First-principles data

- Cu (space group Fm-3m), W-P pair (W on Cu's site and P on Cu's site), 108-site supercell: PBEsol on rescaled r²SCAN geometries (remark: not checked against measurements; only an order of magnitude, with no vibrational entropy) log10 of the equilibrium pairing constant (the pairs' concentration over the product of the lone atoms', all per host atom, in dilute solution at 100 °C) 6.1, log10 of the equilibrium pairing constant (the pairs' concentration over the product of the lone atoms', all per host atom, in dilute solution at 400 °C) 3.8